First-principles data

| Crystal | Symmetry | System | Theory | Defect Huang-Rhys factor S | Room-temperature linewidth of the acceptor emission band [eV] |
|---|---|---|---|---|---|
| Sr3SbBr3 | Pmma | Se_Br | the study of a defect (r2SCAN, along one configuration coordinate) | 24.2 | 0.33 |